At the GGA-PBEsol level, monoclinic Ti2WAl2 (space group C2/m, monoclinic) (+2.4% biaxial strain in the (001) plane) shows a density of states within about 0.2 eV of the Fermi level of 0.782 states/eV per atom, an energy relative to the unstrained cell of 16.41 meV/atom and a mean in-plane stress, positive in tension of 6.543 GPa. At the Hartree-Fock level, Pb2SeBr2 (space group R-3m) shows a theoretical smallest direct gap of 7.011 eV. At the GGA-PBEsol level, orthorhombic CsMg3ZnPAs2 (space group Pmm2, orthorhombic) shows a hole mass (harmonic mean over directions) of 0.395 m_e, a shear modulus (Hill average) of 17.24 GPa, a Young's modulus (Hill average) of 43.85 GPa, a median energy of the optical transitions of 3.798 eV and a Poisson's ratio (Hill average) of 0.272. At the HSE level, monoclinic CrV3P4 (space group Pm, monoclinic) shows a volume of 12.6 Å³/atom. According to GGA-PBEsol, tetragonal CaPt2ZnGa (space group P4/nmm, tetragonal) has a bulk modulus of 118 GPa. At the r²SCAN level, monoclinic PdNi7Si8 (space group Cm, monoclinic) (+1% biaxial strain in the (010) plane) shows a volume of 12.3 Å³/atom. According to r2SCAN+rVV10, trigonal Hf4TiS5Se5 (space group P3m1, trigonal) (+2% biaxial strain in the (0001) plane) has a theoretical band gap of 0.38 eV. According to MACE-MPA-0 (machine-learned potential), tetragonal PaAsSe (space group P4/nmm, tetragonal) has a lowest optical phonon at the zone centre (negative if imaginary) of 59.83 cm⁻¹.